Compound & Symmetry & System & Method & Remark & Result & lab value \\
\hline
Hf₃ZrSb₂As₂ & P3m1, #156 & - & PET-MAD-S 1.6 (machine-learned potential) & - & volume 21.8 Å³/atom & - \\
SiH4 & C2/c & at 8 GPa & HSE06+BSE & - & binding energy of the lowest direct exciton 0.510 eV; energy of the lowest bright exciton 5.680 eV; reflectance at 589 nm 13.44 %; refractive index at 589 nm 2.157 & - \\
MoAg & R3̄m, #166 & - & EAM (force field) & - & lowest optical phonon at the zone centre (negative if imaginary) 78.03 cm⁻¹ & - \\
Ti₂TaMoC₃ & P1̄, #2 & P1̄ ordering, 60% unlike pairs & DFT-r2SCAN & - & density of states within about 0.4 eV of the Fermi level 0.399 states/eV per atom; energy relative to the P-1 order with 80% unlike pairs -5.565 meV/atom & - \\
Cr₄Ge₂CN & P3̄m1, #164 & ferromagnetic (112̄0) planes stacked antiferromagnetically & DFT-PBEsol & - & volume 10.9 Å³/atom & - \\
RbLiCoSe₂ & I4̄m2, #119 & - & DFT (LDA) & not the ground state & density of states within about 0.2 eV of the Fermi level 0.736 states/eV per atom; spin polarisation near the Fermi level -41.35 %; largest spin moment on one atom 1.836 μB & - \\
NbRuO₄ & Cmmm, #65 & - & DFT-PBEsol & - & volume 11.0 Å³/atom & - \\
cristobalite-type GeO₂ & P4₁2₁2, #92 & [100] axis strained uniaxially by +2% & DFT-HSE06 & - & calculated smallest direct gap 5.524 eV; energy relative to the unstrained cell 0.698 meV/atom; uniaxial stress, positive in tension 1.009 GPa & unstrained GeO2 (rutile, P42/mnm): band gap 4.68 eV \\
CoNi5Si6 & Pmm2 & - & DFT-PBEsol & - & lattice constant a 2.953 Å; lattice constant b 3.257 Å; lattice constant c 14.02 Å; density 6.417 g/cm³; mean distance to the nearest neighbour 2.315 Å & - \\
Y₃LuSc₂O₉ & P3m1, #156 & - & DFT-HSE06 & - & calculated band gap 4.94 eV & - \\
Rb₂PbCd₂Se₄ & C2/m, #12 & 2 GPa & DFT-r2SCAN & - & volume 29.6 Å³/atom & - \\
GdVO₃ & Pm3̄m, #221 & at the lattice parameters of PrVO₃ & DFT-r2SCAN & doubtful & magnetic moment 1.76 μB/atom & - \\
CaCoSb₂ & P4/nmm, #129 & 4 GPa & DFT-PBEsol & doubtful: the k-mesh, or the interpolation on it, may be too coarse & magnetocrystalline anisotropy (positive for an easy axis) 0.008 meV/atom; magnetocrystalline anisotropy per volume (positive for an easy axis) 0.061 MJ/m³ & - \\
HfGeSe₄ & I4₁/a, #88 & - & SevenNet-l3i5 (machine-learned potential) & - & bulk modulus 71 GPa & - \\
Cs₄MoS₄ & P4̄3m, #215 & - & HSEsol & - & calculated band gap 1.45 eV & - \\
Y₃FeAl₅ & P6̄2m, #189 & - & DFT-HSE06 & not the ground state & density of states within about 0.2 eV of the Fermi level 0.289 states/eV per atom; spin polarisation near the Fermi level -7.86 %; largest spin moment on one atom 3.102 μB & - \\
BaCa4Te3Se2 & Cm & +2.4% biaxial strain in the (010) plane, other dimensions held & DFT-HSE06 & - & calculated band gap 2.39 eV & - \\
C₄H₆N₂S₃ & P2₁/c, #14 & - & r2SCAN+D4 & doubtful: it includes the strain energy of another functional's geometry & formation energy -0.03 eV/atom & - \\
MgCu2-type ZrFe₂ & - & - & DFT-r2SCAN & - & density of states within about 0.2 eV of the Fermi level 0.580 states/eV per atom; spin polarisation near the Fermi level 5.80 %; largest spin moment on one atom 2.432 μB & ordered moment 1.56 μB (MgCu2 type, for Fe) \\
Cs3K2AuBi2 & R-3m & - & DFT-r2SCAN & - & electron effective mass 0.18 m_e & - \\
CoNiAgCu & Pmm2 & - & DFT-r2SCAN & - & volume 12.7 Å³/atom & - \\
C₁₈H₈N₄O₂ & C2/m, #12 & 1 GPa & DFT-r2SCAN & doubtful & electron effective mass 1.36 m_e & - \\
SrH₂S₂ & P3̄m1, #164 & - & r2SCAN+rVV10 & - & shear modulus (Hill average) 8.02 GPa; Young's modulus (Hill average) 20.92 GPa; elastic constant C11 37.46 GPa; elastic constant C12 21.33 GPa; elastic constant C13 9.05 GPa & - \\
NiAs-type IrSn & P6₃/mmc, #194 & biaxial ε∥ = +1.5%, (112̄0) plane & AM05 & - & calculated band gap 0.00 eV & - \\